SbGaSe₂Te (Pm) (under uniaxial strain of +1.5% in the [100] direction) was studied in DFT (LDA), where its calculated bandgap equals 0.00 eV.